Relaxed structures from a DFT study of an As vacancy near the interface of pseudomorphic Al0.25Ga0.75As on GaAs(001)

They can include metastable forms and reference structures, such as a clean host or a free molecule. Learned potentials proposed many of the starting structures, and made any amorphous part.

A periodic cell (Al12As95Ga84, charge -1), relaxed in r2SCAN:
191
Lattice="11.3359 0 0 0 11.3359 0 0 0 34.0223" pbc="T T T"
As 1.399 1.429 0.706
As 7.066 1.428 0.708
As 4.239 4.268 0.707
As 9.906 4.268 0.708
As 1.398 7.097 0.71
As 7.067 7.095 0.707
As 4.237 9.937 0.71
As 9.906 9.936 0.706
Ga 2.814 0.018 2.138
Ga 8.485 0.015 2.135
Ga 5.651 2.851 2.137
Ga 11.32 2.85 2.134
Ga 2.818 5.683 2.135
Ga 8.484 5.684 2.137
Ga 5.651 8.517 2.135
Ga 11.317 8.521 2.138
As 9.897 1.438 3.55
As 4.228 1.44 3.554
As 1.395 4.273 3.551
As 7.061 4.274 3.555
As 4.23 7.105 3.552
As 9.895 7.107 3.554
As 1.387 9.947 3.557
As 7.062 9.94 3.551
Ga 5.642 0.021 4.977
Ga 11.304 0.031 4.99
Ga 2.809 2.859 4.982
Ga 8.48 2.855 4.977
Ga 5.643 5.692 4.984
Ga 11.314 5.693 4.977
Ga 2.808 8.527 4.972
Ga 8.475 8.526 4.982
As 7.056 1.442 6.389
As 1.385 1.455 6.403
As 4.217 4.284 6.401
As 9.893 4.278 6.389
As 1.388 7.117 6.389
As 7.05 7.117 6.402
As 4.217 9.946 6.389
As 9.88 9.949 6.403
Ga 2.796 0.023 7.819
Ga 8.45 0.024 7.837
Ga 5.636 2.856 7.814
Ga 11.31 2.885 7.837
Ga 2.799 5.711 7.83
Ga 8.478 5.698 7.814
Ga 5.624 8.535 7.83
Ga 11.312 8.539 7.819
As 4.212 1.444 9.224
As 9.894 1.44 9.224
As 7.05 4.285 9.217
As 9.891 7.122 9.225
As 1.392 9.943 9.243
As 1.378 4.325 9.262
As 4.195 7.139 9.259
As 7.01 9.956 9.262
Ga 2.8 2.866 10.64
Ga 8.472 2.863 10.626
Ga 5.629 5.706 10.639
Ga 8.469 8.534 10.64
Ga 5.553 0.015 10.713
Ga 11.307 0.028 10.664
Ga 11.32 5.781 10.713
Ga 2.786 8.549 10.733
As 7.038 1.451 12.028
As 9.883 4.297 12.028
As 1.415 1.438 12.053
As 4.215 4.291 12.052
As 7.044 7.119 12.052
As 9.896 9.92 12.053
As 1.326 7.242 12.211
As 4.093 10.009 12.212
Ga 8.484 0.039 13.408
Ga 11.296 2.851 13.408
Ga 5.653 2.869 13.457
Ga 2.757 5.687 13.457
Ga 8.466 5.681 13.458
Ga 5.647 8.578 13.457
Ga 2.585 0.058 13.802
Ga 11.276 8.748 13.801
As 10.035 1.3 14.807
As 4.291 7.044 14.837
As 4.283 1.468 14.882
As 1.42 4.207 14.868
As 7.139 4.196 14.868
As 9.866 7.052 14.882
As 7.128 9.915 14.868
Ga 0.498 10.837 15.326
Ga 5.711 0.018 16.23
Ga 11.317 5.623 16.23
Ga 8.605 2.73 16.262
Ga 2.831 2.785 16.339
Ga 5.724 5.611 16.298
Ga 8.55 8.505 16.338
Ga 3.086 8.249 16.528
As 1.352 1.214 17.487
As 10.121 9.983 17.487
As 7.135 1.377 17.69
As 4.272 4.232 17.703
As 9.957 4.2 17.69
As 1.382 7.034 17.709
As 7.103 7.063 17.703
As 4.301 9.953 17.708
Ga 0.069 2.7 18.997
Ga 8.635 11.266 18.997
Ga 2.79 0.032 19.056
Ga 5.705 2.803 19.096
Ga 2.862 5.627 19.127
Ga 8.531 5.63 19.096
Ga 5.707 8.473 19.126
Ga 11.302 8.545 19.056
As 4.268 1.386 20.502
As 9.952 1.383 20.495
As 1.424 4.176 20.484
As 7.11 4.225 20.524
As 4.26 7.075 20.536
As 9.949 7.066 20.502
As 1.437 9.898 20.506
As 7.159 9.911 20.483
Ga 2.861 2.807 21.926
Ga 8.536 2.799 21.919
Al 0.024 5.628 21.898
Al 5.688 5.647 21.931
Ga 2.839 8.495 21.941
Ga 8.527 8.474 21.926
Al 0.023 11.312 21.917
Al 5.707 11.311 21.898
As 7.101 1.393 23.344
As 9.942 4.234 23.344
As 1.424 7.053 23.343
As 4.282 9.911 23.343
As 1.432 1.394 23.35
As 4.269 4.236 23.353
As 7.099 7.066 23.353
As 9.941 9.903 23.35
Ga 0.018 2.817 24.768
Ga 5.686 2.815 24.766
Ga 8.52 5.649 24.766
Ga 2.846 5.652 24.77
Ga 0.012 8.479 24.766
Ga 5.682 8.489 24.77
Ga 2.856 11.323 24.766
Ga 8.517 11.317 24.767
As 4.262 1.409 26.198
As 9.928 1.407 26.195
As 1.427 4.24 26.199
As 7.096 4.238 26.194
As 4.258 7.076 26.196
As 9.926 7.073 26.198
As 1.43 9.904 26.189
As 7.095 9.908 26.199
Ga 2.842 2.826 27.621
Ga 8.51 2.824 27.62
Al 0.007 5.659 27.612
Al 5.676 5.659 27.608
Ga 2.841 8.494 27.62
Ga 8.508 8.493 27.621
Al 0.01 11.325 27.606
Al 5.676 11.328 27.612
As 1.414 1.409 29.038
As 7.083 1.411 29.04
As 4.257 4.254 29.039
As 9.924 4.252 29.04
As 1.414 7.079 29.039
As 7.081 7.078 29.039
As 4.256 9.92 29.039
As 9.925 9.921 29.038
Ga 2.833 -0.001 30.463
Ga 8.502 -0.001 30.462
Ga -0.001 2.833 30.462
Ga 5.668 2.834 30.463
Ga 2.833 5.668 30.463
Ga 8.501 5.667 30.463
Ga -0.001 8.502 30.463
Ga 5.666 8.501 30.463
As 4.243 1.423 31.887
As 9.911 1.423 31.887
As 1.411 4.256 31.887
As 7.079 4.256 31.887
As 4.243 7.092 31.888
As 9.911 7.091 31.887
As 1.411 9.924 31.887
As 7.079 9.924 31.887
Al 5.659 0.007 33.306
Al 11.327 0.007 33.305
Ga 2.826 2.842 33.314
Ga 8.493 2.842 33.315
Al 5.659 5.675 33.305
Al 11.327 5.676 33.306
Ga 2.824 8.51 33.316
Ga 8.493 8.509 33.314

A periodic cell (Al12As95Ga84, charge -1), relaxed in r2SCAN:
191
Lattice="11.3359 0 0 0 11.3359 0 0 0 34.0223" pbc="T T T"
As 1.411 1.414 0.699
As 7.082 1.415 0.699
As 4.253 4.255 0.699
As 9.921 4.253 0.699
As 1.415 7.084 0.699
As 7.08 7.083 0.699
As 4.252 9.92 0.699
As 9.922 9.924 0.699
Ga 8.502 0.001 2.124
Ga 5.667 2.834 2.122
Ga 11.334 2.833 2.124
Ga 2.833 5.669 2.124
Ga 8.501 5.668 2.122
Ga 0.002 8.505 2.122
Ga 5.666 8.501 2.124
Ga 2.83 11.333 2.122
As 4.247 1.413 3.531
As 9.919 1.416 3.541
As 1.415 4.252 3.537
As 7.083 4.251 3.538
As 4.25 7.085 3.541
As 9.922 7.088 3.531
As 1.415 9.919 3.545
As 7.083 9.919 3.537
Ga 11.333 0.001 4.97
Ga 2.832 2.828 4.955
Ga 8.5 2.834 4.961
Ga -0.001 5.673 4.956
Ga 5.667 5.667 4.962
Ga 2.833 8.5 4.969
Ga 8.506 8.502 4.955
Ga 5.661 11.335 4.956
As 1.417 1.42 6.379
As 7.073 1.417 6.367
As 4.25 4.24 6.367
As 9.917 4.261 6.366
As 1.414 7.081 6.379
As 7.094 7.084 6.367
As 4.253 9.92 6.379
As 9.914 9.917 6.379
Ga 8.481 -0.001 7.792
Ga 5.665 2.832 7.802
Ga 11.335 2.852 7.792
Ga 2.832 5.648 7.792
Ga 8.502 5.669 7.802
Ga -0.001 8.502 7.806
Ga 5.685 8.501 7.792
Ga 2.831 11.334 7.807
As 4.253 1.419 9.22
As 9.883 1.451 9.173
As 1.415 4.25 9.226
As 7.083 4.25 9.214
As 4.284 7.05 9.173
As 9.914 7.081 9.22
As 1.415 9.918 9.212
As 7.083 9.918 9.226
Ga 11.289 0.043 10.575
Ga 2.877 8.457 10.575
Ga 5.661 0.004 10.658
Ga 2.837 2.828 10.658
Ga 8.489 2.845 10.655
Ga 5.678 5.656 10.655
Ga 11.33 5.673 10.657
Ga 8.506 8.496 10.657
As 1.38 1.4 12.016
As 1.45 7.101 12.017
As 4.233 9.883 12.017
As 9.934 9.953 12.016
As 7.09 1.411 12.075
As 9.923 4.244 12.075
As 4.244 4.257 12.075
As 7.077 7.09 12.075
Ga 0.434 8.937 13.354
Ga 2.399 10.903 13.355
Ga 8.549 0.005 13.49
Ga 5.595 2.762 13.492
Ga 11.329 2.786 13.49
Ga 2.839 5.716 13.49
Ga 8.575 5.742 13.492
Ga 5.619 8.496 13.49
As 4.058 1.225 14.767
As 10.111 7.279 14.767
As 1.417 4.25 14.867
As 7.085 4.251 14.861
As 7.085 9.918 14.867
As 10.094 1.241 14.951
As 4.074 7.261 14.952
Ga 5.605 0.002 16.235
Ga 2.835 2.771 16.239
Ga -0.001 5.732 16.235
Ga 8.566 8.502 16.239
Ga 8.562 2.775 16.262
Ga 5.609 5.728 16.258
Ga 2.44 8.897 16.347
Ga 0.395 10.941 16.342
As 1.434 1.396 17.713
As 7.067 1.406 17.654
As 4.242 4.237 17.655
As 9.931 4.27 17.654
As 1.397 7.103 17.713
As 7.1 7.095 17.655
As 4.234 9.94 17.713
As 9.941 9.903 17.713
Ga 2.874 0.041 19.149
Ga 8.498 0.006 19.08
Ga 5.676 2.843 19.08
Ga 11.331 2.839 19.079
Ga 2.84 5.666 19.079
Ga 8.495 5.662 19.08
Ga 5.671 8.498 19.079
Ga 11.297 8.463 19.148
As 9.912 1.426 20.513
As 1.419 4.252 20.518
As 7.087 4.251 20.52
As 4.256 7.082 20.515
As 1.419 9.919 20.525
As 7.086 9.919 20.518
As 4.279 1.45 20.562
As 9.888 7.058 20.561
Al 0 0.002 21.925
Al 5.682 0.001 21.943
Ga 8.503 2.835 21.941
Al 0.001 5.656 21.943
Al 5.668 5.669 21.931
Ga 2.834 8.504 21.934
Ga 2.834 2.85 21.953
Ga 8.488 8.504 21.953
As 1.411 1.416 23.361
As 7.089 1.415 23.371
As 9.922 4.248 23.371
As 4.257 4.265 23.372
As 1.417 7.081 23.361
As 7.073 7.081 23.372
As 4.257 9.921 23.361
As 9.921 9.927 23.361
Ga 2.833 0 24.774
Ga 8.508 0.001 24.785
Ga 0 2.83 24.785
Ga 5.669 2.836 24.781
Ga 2.834 5.675 24.786
Ga 8.502 5.669 24.781
Ga 0.002 8.505 24.774
Ga 5.663 8.503 24.786
As 4.249 1.418 26.203
As 9.92 1.417 26.214
As 1.418 4.251 26.207
As 7.086 4.251 26.209
As 4.248 7.09 26.214
As 9.919 7.089 26.203
As 1.418 9.919 26.206
As 7.086 9.919 26.207
Al 5.667 0.001 27.616
Ga 2.834 2.834 27.626
Ga 8.502 2.835 27.629
Al 0 5.67 27.616
Al 5.668 5.669 27.619
Ga 2.831 8.506 27.63
Ga 8.503 8.503 27.626
Al 0.002 11.335 27.62
As 1.415 1.414 29.044
As 7.08 1.414 29.043
As 4.255 4.255 29.043
As 9.923 4.257 29.043
As 1.411 7.082 29.044
As 7.082 7.082 29.043
As 4.255 9.926 29.044
As 9.923 9.922 29.044
Ga 2.834 0.002 30.465
Ga 8.501 0 30.463
Ga 0 2.835 30.462
Ga 5.667 2.834 30.464
Ga 2.833 5.668 30.462
Ga 8.502 5.669 30.464
Ga 5.668 8.503 30.462
Ga 11.335 8.502 30.465
As 4.25 1.419 31.887
As 9.917 1.419 31.883
As 1.417 4.251 31.886
As 7.085 4.251 31.885
As 4.25 7.086 31.883
As 9.917 7.086 31.887
As 1.417 9.919 31.885
As 7.085 9.919 31.886
Al 5.667 0 33.301
Al 11.334 0.001 33.298
Ga 2.833 2.835 33.31
Ga 8.501 2.834 33.308
Al 0 5.668 33.301
Al 5.667 5.669 33.299
Ga 2.834 8.502 33.306
Ga 8.501 8.503 33.31

A periodic cell (Al12As95Ga84, net moment 1 μB), relaxed in r2SCAN:
191
Lattice="11.3359 0 0 0 11.3359 0 0 0 34.0223" pbc="T T T"
As 1.416 1.418 0.701
As 7.085 1.417 0.701
As 4.255 4.257 0.701
As 9.923 4.256 0.701
As 1.416 7.086 0.701
As 7.083 7.085 0.701
As 4.255 9.925 0.701
As 9.924 9.924 0.701
Ga 2.837 0.005 2.12
Ga 8.505 0.003 2.121
Ga 0.002 2.837 2.121
Ga 5.67 2.838 2.121
Ga 2.836 5.673 2.121
Ga 8.503 5.671 2.12
Ga 0.002 8.506 2.122
Ga 5.67 8.505 2.121
As 4.254 1.42 3.54
As 9.922 1.419 3.54
As 1.418 4.256 3.538
As 7.086 4.255 3.54
As 4.253 7.089 3.541
As 9.921 7.088 3.538
As 1.42 9.925 3.54
As 7.087 9.923 3.538
Ga 0.004 0.005 4.959
Ga 5.672 0.004 4.956
Ga 2.837 2.84 4.955
Ga 8.504 2.836 4.957
Ga 0.001 5.672 4.955
Ga 5.668 5.671 4.957
Ga 2.837 8.508 4.958
Ga 8.504 8.505 4.955
As 1.421 1.425 6.377
As 7.087 1.42 6.377
As 4.252 4.255 6.377
As 9.921 4.255 6.374
As 1.417 7.09 6.373
As 7.087 7.089 6.375
As 4.257 9.925 6.377
As 9.921 9.921 6.373
Ga 2.846 0.014 7.794
Ga 8.506 0.002 7.792
Ga 0.001 2.84 7.794
Ga 5.669 2.837 7.795
Ga 2.834 5.675 7.792
Ga 8.498 5.666 7.791
Ga 0 8.504 7.79
Ga 5.672 8.505 7.794
As 4.259 1.427 9.223
As 9.92 1.42 9.211
As 1.425 4.253 9.214
As 7.084 4.253 9.214
As 4.252 7.089 9.211
As 9.916 7.084 9.21
As 1.422 9.926 9.196
As 7.083 9.929 9.215
Ga 0.04 0.03 10.614
Ga 2.839 2.835 10.65
Ga 8.501 2.833 10.632
Ga 11.32 5.649 10.621
Ga 5.665 5.669 10.632
Ga 2.862 8.545 10.616
Ga 8.48 8.488 10.621
Ga 5.664 0.006 10.652
As 1.458 7.077 12.02
As 9.91 9.962 12.019
As 1.441 1.402 12.066
As 7.099 1.418 12.062
As 9.92 4.237 12.06
As 4.251 4.268 12.062
As 7.068 7.089 12.061
As 4.229 9.947 12.071
Ga 11.111 8.279 13.243
Ga 8.516 0.016 13.508
Ga 0.002 2.794 13.467
Ga 5.665 2.833 13.467
Ga 8.473 5.642 13.455
Ga 2.849 5.683 13.509
Ga 5.625 8.507 13.468
Ga 2.72 11.232 13.597
As 10.074 1.272 14.92
As 4.239 1.407 14.857
As 1.419 4.235 14.873
As 7.08 4.245 14.895
As 9.893 7.061 14.914
As 4.106 7.239 14.921
As 7.07 9.921 14.873
Ga 2.493 8.845 16.215
Ga 0.358 10.989 16.198
Ga 5.652 0.016 16.286
Ga 2.85 2.818 16.291
Ga 8.567 2.771 16.28
Ga 0.036 5.658 16.305
Ga 5.607 5.732 16.277
Ga 8.493 8.54 16.31
As 1.433 1.365 17.666
As 7.095 1.413 17.691
As 9.926 4.245 17.69
As 4.251 4.264 17.692
As 1.413 7.129 17.684
As 7.077 7.089 17.69
As 4.205 9.938 17.669
As 9.973 9.922 17.677
Ga 2.859 0.026 19.132
Ga 0.002 2.8 19.083
Ga 5.679 2.844 19.106
Ga 2.833 5.687 19.096
Ga 8.496 5.662 19.109
Ga 5.636 8.504 19.085
Ga 11.308 8.476 19.13
Ga 8.524 11.334 19.092
As 4.267 1.437 20.546
As 9.922 1.413 20.528
As 1.417 4.24 20.503
As 7.088 4.25 20.535
As 4.243 7.092 20.529
As 9.9 7.071 20.549
As 1.418 9.917 20.522
As 7.081 9.916 20.502
Al 5.68 0.001 21.938
Al 0.001 5.651 21.936
Al 5.665 5.673 21.941
Al 0.007 11.329 21.94
Ga 2.835 2.846 21.952
Ga 8.508 2.831 21.954
Ga 2.826 8.51 21.952
Ga 8.484 8.502 21.95
As 1.415 1.416 23.362
As 7.087 1.411 23.368
As 4.255 4.261 23.368
As 9.926 4.25 23.37
As 1.412 7.075 23.359
As 7.075 7.082 23.371
As 4.259 9.925 23.362
As 9.917 9.922 23.36
Ga 2.837 0.002 24.782
Ga 8.506 -0.001 24.788
Ga 0.003 2.83 24.789
Ga 5.669 2.835 24.784
Ga 2.833 5.672 24.788
Ga 8.502 5.668 24.785
Ga 5.664 8.505 24.789
Ga 11.333 8.499 24.778
As 4.251 1.42 26.206
As 9.92 1.417 26.211
As 1.419 4.25 26.208
As 7.087 4.25 26.207
As 4.248 7.089 26.21
As 9.918 7.087 26.206
As 1.417 9.917 26.201
As 7.087 9.919 26.208
Al 5.669 0.002 27.619
Ga 2.836 2.835 27.631
Ga 8.503 2.835 27.631
Al 0.001 5.669 27.619
Al 5.669 5.67 27.619
Ga 2.832 8.505 27.63
Ga 8.503 8.503 27.63
Al 0.003 11.334 27.619
As 1.415 1.413 29.043
As 7.082 1.415 29.044
As 4.256 4.257 29.044
As 9.924 4.257 29.044
As 1.413 7.083 29.044
As 7.082 7.082 29.044
As 4.255 9.925 29.043
As 9.925 9.924 29.044
Ga 2.836 0.003 30.465
Ga 8.504 0.002 30.464
Ga 0.002 2.835 30.463
Ga 5.669 2.836 30.465
Ga 2.835 5.67 30.464
Ga 8.503 5.67 30.465
Ga 0.001 8.504 30.465
Ga 5.669 8.504 30.463
As 4.252 1.42 31.887
As 9.92 1.42 31.886
As 1.419 4.253 31.885
As 7.087 4.253 31.886
As 4.251 7.088 31.886
As 9.919 7.088 31.887
As 1.419 9.921 31.886
As 7.087 9.92 31.886
Al 0.002 0.003 33.3
Al 5.67 0.003 33.3
Ga 2.836 2.838 33.307
Ga 8.504 2.836 33.307
Al 0.002 5.67 33.3
Al 5.669 5.671 33.3
Ga 2.836 8.505 33.307
Ga 8.503 8.505 33.307

A periodic cell (Al12As95Ga84, net moment 1 μB), relaxed in r2SCAN:
191
Lattice="11.3359 0 0 0 11.3359 0 0 0 34.0223" pbc="T T T"
As 1.399 1.419 0.71
As 7.066 1.419 0.711
As 4.239 4.258 0.711
As 9.906 4.259 0.711
As 1.398 7.089 0.713
As 7.067 7.086 0.71
As 4.237 9.927 0.712
As 9.907 9.927 0.711
Ga 2.816 0.007 2.137
Ga 8.486 0.007 2.134
Ga 5.652 2.842 2.137
Ga 11.32 2.841 2.134
Ga 2.819 5.675 2.134
Ga 8.485 5.675 2.136
Ga 5.652 8.508 2.134
Ga 11.32 8.512 2.139
As 4.23 1.429 3.556
As 9.899 1.429 3.553
As 1.397 4.263 3.552
As 7.064 4.264 3.558
As 4.233 7.095 3.554
As 9.898 7.097 3.555
As 1.394 9.936 3.562
As 7.064 9.93 3.552
Ga 5.646 0.011 4.973
Ga 11.309 0.022 4.985
Ga 2.811 2.849 4.976
Ga 8.483 2.847 4.976
Ga 5.646 5.683 4.981
Ga 11.317 5.683 4.973
Ga 2.815 8.514 4.974
Ga 8.479 8.517 4.976
As 1.389 1.447 6.404
As 7.059 1.431 6.391
As 4.222 4.271 6.399
As 9.897 4.271 6.393
As 1.394 7.102 6.393
As 7.058 7.107 6.4
As 4.228 9.936 6.394
As 9.887 9.939 6.399
Ga 2.802 0.015 7.81
Ga 8.463 0.017 7.825
Ga 5.641 2.848 7.808
Ga 11.314 2.876 7.832
Ga 2.805 5.69 7.824
Ga 8.482 5.69 7.811
Ga 5.64 8.525 7.827
Ga 11.316 8.527 7.81
As 4.215 1.434 9.224
As 9.895 1.436 9.225
As 7.056 4.274 9.218
As 4.21 7.118 9.247
As 9.899 7.114 9.228
As 1.395 9.935 9.234
As 1.384 4.307 9.271
As 7.04 9.944 9.262
Ga 11.31 0.019 10.644
Ga 2.809 2.848 10.648
Ga 8.476 2.858 10.628
Ga 5.638 5.691 10.635
Ga 5.586 0.016 10.682
Ga 11.318 5.764 10.707
Ga 2.797 8.528 10.69
Ga 8.489 8.521 10.653
As 7.04 1.447 12.034
As 9.891 4.284 12.04
As 1.394 1.421 12.064
As 4.216 4.281 12.053
As 7.055 7.106 12.052
As 9.91 9.942 12.072
As 1.353 7.231 12.191
As 4.14 9.966 12.151
Ga 8.473 0.039 13.425
Ga 11.295 2.843 13.432
Ga 5.64 2.855 13.456
Ga 2.766 5.681 13.457
Ga 8.483 5.688 13.458
Ga 5.657 8.554 13.454
Ga 11.328 8.754 13.741
Ga 2.648 11.332 13.668
As 9.973 1.345 14.837
As 4.275 7.051 14.838
As 4.25 1.425 14.876
As 1.412 4.216 14.87
As 7.113 4.217 14.863
As 9.903 7.085 14.882
As 7.111 9.912 14.87
Ga 0.272 10.956 15.727
Ga 5.692 0.003 16.243
Ga 11.317 5.631 16.245
Ga 2.824 2.789 16.31
Ga 8.55 2.77 16.273
Ga 5.697 5.616 16.299
Ga 8.514 8.482 16.318
Ga 3.054 8.27 16.506
As 1.368 1.235 17.52
As 10.044 9.935 17.554
As 7.104 1.388 17.688
As 4.255 4.22 17.7
As 9.934 4.213 17.687
As 1.383 7.034 17.712
As 7.088 7.053 17.706
As 4.289 9.938 17.712
Ga 0.021 2.713 19.01
Ga 8.585 11.298 19.029
Ga 2.793 0 19.078
Ga 5.682 2.803 19.109
Ga 2.852 5.619 19.131
Ga 8.516 5.63 19.111
Ga 5.694 8.463 19.134
Ga 11.315 8.518 19.088
As 4.248 1.383 20.507
As 9.936 1.381 20.506
As 1.41 4.166 20.479
As 7.095 4.22 20.53
As 4.25 7.064 20.538
As 9.932 7.063 20.512
As 1.426 9.891 20.521
As 7.14 9.903 20.49
Ga 2.843 2.802 21.939
Ga 8.518 2.8 21.938
Al 0.011 5.619 21.904
Al 5.677 5.64 21.942
Ga 8.515 8.473 21.942
Al 0.01 11.308 21.933
Al 5.689 11.306 21.907
Ga 2.833 8.482 21.956
As 7.087 1.385 23.349
As 1.412 7.042 23.346
As 4.271 9.904 23.349
As 1.418 1.389 23.359
As 4.256 4.228 23.357
As 9.932 4.229 23.35
As 7.088 7.061 23.358
As 9.929 9.899 23.359
Ga 0.006 2.813 24.78
Ga 5.673 2.809 24.776
Ga 2.836 5.644 24.78
Ga 8.51 5.644 24.777
Ga 0.003 8.471 24.775
Ga 5.673 8.482 24.781
Ga 2.845 11.315 24.776
Ga 8.505 11.313 24.779
As 4.252 1.401 26.203
As 9.917 1.401 26.2
As 1.418 4.232 26.204
As 7.087 4.231 26.198
As 4.249 7.069 26.2
As 9.918 7.067 26.203
As 1.422 9.895 26.193
As 7.086 9.901 26.204
Ga 2.834 2.819 27.63
Ga 8.501 2.819 27.629
Al 0 5.652 27.62
Al 5.668 5.652 27.615
Ga 2.833 8.486 27.628
Ga 8.502 8.486 27.63
Al 0.002 11.318 27.611
Al 5.668 11.321 27.62
As 1.408 1.401 29.041
As 7.076 1.403 29.044
As 4.251 4.246 29.043
As 9.918 4.244 29.044
As 1.408 7.071 29.044
As 7.075 7.07 29.043
As 4.25 9.912 29.044
As 9.92 9.913 29.042
Ga 5.662 2.826 30.468
Ga 11.33 2.825 30.467
Ga 2.829 5.66 30.468
Ga 8.496 5.66 30.468
Ga 5.662 8.493 30.468
Ga 11.331 8.494 30.468
Ga 2.828 11.328 30.468
Ga 8.497 11.328 30.467
As 4.24 1.415 31.89
As 9.908 1.415 31.891
As 1.408 4.247 31.89
As 7.076 4.247 31.891
As 4.24 7.083 31.892
As 9.908 7.083 31.89
As 1.408 9.915 31.891
As 7.076 9.915 31.89
Al 5.657 -0.001 33.309
Al 11.326 -0.001 33.308
Ga 2.824 2.833 33.316
Ga 8.491 2.833 33.317
Al 5.657 5.667 33.308
Al 11.325 5.668 33.309
Ga 2.823 8.502 33.318
Ga 8.492 8.501 33.317

A periodic cell (Al12As95Ga84, net moment 1 μB), relaxed in r2SCAN:
191
Lattice="11.3359 0 0 0 11.3359 0 0 0 34.0223" pbc="T T T"
As 1.404 1.425 0.706
As 7.071 1.425 0.706
As 4.244 4.264 0.706
As 9.911 4.265 0.706
As 1.403 7.094 0.708
As 7.072 7.092 0.706
As 4.242 9.933 0.708
As 9.912 9.932 0.706
Ga 2.82 0.013 2.133
Ga 8.49 0.012 2.129
Ga 5.656 2.847 2.132
Ga 11.324 2.846 2.129
Ga 2.823 5.68 2.129
Ga 8.49 5.68 2.132
Ga 5.656 8.513 2.129
Ga 11.324 8.517 2.133
As 9.902 1.434 3.548
As 1.401 4.268 3.548
As 4.236 7.1 3.549
As 7.068 9.936 3.548
As 4.234 1.434 3.551
As 7.068 4.269 3.554
As 9.902 7.102 3.551
As 1.397 9.94 3.558
Ga 5.649 0.016 4.968
Ga 11.311 0.025 4.98
Ga 2.815 2.854 4.972
Ga 8.486 2.851 4.971
Ga 5.649 5.687 4.976
Ga 11.32 5.687 4.968
Ga 2.818 8.519 4.97
Ga 8.483 8.521 4.972
As 1.392 1.449 6.397
As 7.062 1.436 6.388
As 4.225 4.276 6.395
As 9.901 4.275 6.388
As 1.396 7.106 6.389
As 7.061 7.112 6.395
As 4.231 9.94 6.389
As 9.888 9.944 6.397
Ga 2.805 0.019 7.805
Ga 8.461 0.02 7.824
Ga 5.643 2.852 7.805
Ga 11.316 2.876 7.825
Ga 2.808 5.694 7.821
Ga 8.485 5.694 7.805
Ga 5.642 8.529 7.821
Ga 11.318 8.531 7.805
As 4.218 1.437 9.221
As 9.897 1.44 9.22
As 7.059 4.278 9.213
As 4.213 7.123 9.242
As 9.9 7.118 9.222
As 1.398 9.939 9.229
As 1.388 4.304 9.263
As 7.034 9.948 9.262
Ga 11.313 0.023 10.639
Ga 2.812 2.849 10.645
Ga 8.476 2.86 10.623
Ga 5.641 5.695 10.63
Ga 8.488 8.524 10.646
Ga 5.579 0.018 10.689
Ga 11.319 5.759 10.691
Ga 2.801 8.535 10.687
As 7.046 1.447 12.033
As 4.222 4.283 12.048
As 9.89 4.29 12.033
As 7.054 7.114 12.049
As 1.393 1.425 12.062
As 9.912 9.943 12.063
As 1.36 7.216 12.169
As 4.123 9.976 12.166
Ga 8.482 0.041 13.424
Ga 11.295 2.853 13.425
Ga 5.644 2.856 13.452
Ga 2.774 5.681 13.452
Ga 8.481 5.692 13.452
Ga 5.655 8.562 13.452
Ga 2.619 0.008 13.696
Ga 11.33 8.722 13.702
As 9.984 1.352 14.832
As 4.28 7.057 14.835
As 4.253 1.431 14.876
As 1.418 4.221 14.866
As 7.117 4.22 14.859
As 9.905 7.085 14.876
As 7.116 9.918 14.866
Ga 0.33 11 15.711
Ga 5.699 0.011 16.24
Ga 11.325 5.637 16.24
Ga 2.838 2.804 16.31
Ga 8.559 2.776 16.269
Ga 5.709 5.627 16.295
Ga 8.53 8.498 16.311
Ga 3.059 8.276 16.502
As 1.383 1.259 17.529
As 10.073 9.952 17.531
As 7.114 1.394 17.683
As 4.269 4.233 17.698
As 9.942 4.221 17.683
As 1.39 7.04 17.708
As 7.102 7.066 17.699
As 4.296 9.945 17.707
Ga 0.031 2.729 19.013
Ga 8.604 11.305 19.015
Ga 2.805 0.01 19.077
Ga 5.694 2.811 19.106
Ga 2.863 5.63 19.128
Ga 8.525 5.641 19.106
Ga 5.705 8.473 19.128
Ga 11.325 8.53 19.078
As 4.26 1.393 20.504
As 9.946 1.39 20.502
As 1.421 4.179 20.479
As 7.106 4.229 20.525
As 4.261 7.074 20.534
As 9.943 7.075 20.505
As 1.436 9.9 20.516
As 7.155 9.914 20.48
Ga 2.853 2.81 21.936
Ga 8.527 2.808 21.933
Al 0.021 5.632 21.901
Al 5.686 5.649 21.938
Ga 8.525 8.482 21.936
Al 0.019 11.316 21.928
Al 5.703 11.315 21.901
Ga 2.844 8.492 21.951
As 7.097 1.394 23.345
As 9.941 4.239 23.345
As 1.422 7.052 23.343
As 4.283 9.913 23.343
As 1.428 1.397 23.354
As 4.266 4.237 23.353
As 7.098 7.07 23.353
As 9.938 9.908 23.354
Ga 0.015 2.821 24.775
Ga 5.683 2.817 24.771
Ga 2.845 5.653 24.776
Ga 8.518 5.653 24.771
Ga 0.012 8.48 24.771
Ga 5.682 8.491 24.776
Ga 2.855 11.324 24.771
Ga 8.514 11.321 24.775
As 4.261 1.409 26.198
As 9.926 1.41 26.196
As 1.427 4.24 26.2
As 7.096 4.239 26.193
As 4.258 7.077 26.195
As 9.926 7.075 26.198
As 1.431 9.904 26.189
As 7.095 9.909 26.2
Ga 2.842 2.826 27.625
Ga 8.509 2.826 27.624
Al 0.007 5.66 27.615
Al 5.676 5.66 27.61
Ga 2.842 8.494 27.624
Ga 8.509 8.494 27.625
Al 0.01 11.326 27.607
Al 5.676 11.328 27.615
As 1.415 1.408 29.037
As 7.084 1.411 29.04
As 4.259 4.253 29.039
As 9.925 4.252 29.04
As 1.416 7.078 29.039
As 7.083 7.077 29.039
As 4.257 9.92 29.039
As 9.928 9.921 29.037
Ga 0.001 2.832 30.463
Ga 5.669 2.833 30.463
Ga 2.836 5.667 30.464
Ga 8.503 5.667 30.463
Ga 0.002 8.501 30.463
Ga 5.669 8.5 30.463
Ga 2.835 11.334 30.463
Ga 8.504 11.335 30.463
As 4.246 1.421 31.886
As 9.915 1.421 31.886
As 1.414 4.254 31.886
As 7.082 4.254 31.886
As 4.246 7.09 31.887
As 9.915 7.09 31.886
As 1.414 9.922 31.886
As 7.082 9.922 31.886
Al 5.662 0.005 33.304
Al 11.331 0.005 33.303
Ga 2.829 2.839 33.312
Ga 8.496 2.84 33.312
Al 5.663 5.673 33.304
Al 11.331 5.674 33.304
Ga 2.828 8.508 33.313
Ga 8.497 8.507 33.312
